DFT results

Q: What does r2SCAN meta-GGA give for Sc2Pd2Ga [C2/c, no. 15]?
A: The average net Bader charge per Sc atom is 1.58 e, the average net Bader charge per Pd atom is -1.25 e and the average net Bader charge per Ga atom is -0.66 e.

Q: What does r²SCAN+U give for Cs2KPuBr5 [Cmc21, no. 36]?
A: The average net Bader charge per Cs atom is 0.85 e, the average net Bader charge per K atom is 0.84 e, the average net Bader charge per Pu atom is 1.51 e and the average net Bader charge per Br atom is -0.81 e.

Task: estimate the r²SCAN+rVV10 result for KTl2VO4 [Pmn21].
Answer: average net Bader charge per K atom 0.85 e, average net Bader charge per Tl atom 0.71 e, average net Bader charge per V atom 2.23 e and average net Bader charge per O atom -1.13 e

Task: estimate the r2SCAN meta-GGA result for strontium stannate [P21/m, no. 11].
Answer: average net Bader charge per Sr atom 1.65 e, average net Bader charge per Sn atom 2.41 e and average net Bader charge per O atom -1.35 e

Task: estimate the r²SCAN+rVV10 result for C27H41NO8S [P1, no. 1].
Answer: average net Bader charge per C atom 0.26 e, average net Bader charge per H atom 0.05 e, average net Bader charge per O atom -1.19 e, average net Bader charge per N atom -1.39 e and average net Bader charge per S atom 1.76 e

Q: What does r2SCAN meta-GGA give for NbMo4Cr [P4/mmm, no. 123]?
A: The average net Bader charge per Nb atom is 0.61 e, the average net Bader charge per Mo atom is -0.21 e and the average net Bader charge per Cr atom is 0.22 e.

Q: What does r2SCAN meta-GGA give for BaRhGa2 [Cmcm, no. 63]?
A: The average net Bader charge per Ba atom is 1.19 e, the average net Bader charge per Rh atom is -1.10 e and the average net Bader charge per Ga atom is -0.05 e.

Q: What does r²SCAN+rVV10 give for Ag3InCl7 [Cm]?
A: The average net Bader charge per Ag atom is 0.72 e, the average net Bader charge per In atom is 1.72 e and the average net Bader charge per Cl atom is -0.56 e.

Q: What does r2SCAN meta-GGA give for Cm3SbO7 [Cmcm, no. 63]?
A: The ⟨q_Bader⟩(Cm) is 2.13 e, the average net Bader charge per Sb atom is 3.05 e and the average net Bader charge per O atom is -1.35 e.

Q: What does r²SCAN+U give for Ba2CaCuGa2F14 [C2/c]?
A: The average net Bader charge per Ba atom is 1.77 e, the average net Bader charge per Ca atom is 1.71 e, the average net Bader charge per Cu atom is 1.46 e, the average net Bader charge per Ga atom is 2.19 e and the average net Bader charge per F atom is -0.79 e.

Q: What does r2SCAN meta-GGA give for Yb8Cl17 [C2/c, no. 15]?
A: The average net Bader charge per Yb atom is 1.69 e and the average net Bader charge per Cl atom is -0.79 e.

Q: What does r2SCAN meta-GGA give for RhCuZnIn [F-43m, no. 216]?
A: The average net Bader charge per Rh atom is -0.81 e, the average net Bader charge per Cu atom is -0.04 e, the average net Bader charge per Zn atom is 0.33 e and the average net Bader charge per In atom is 0.52 e.